Simulation summary

When rhombohedral C2Zr3 [R-3c] is calculated with PET-OMAD-S (machine-learned potential), the elastic stiffness coefficient c44 is 82.34 GPa.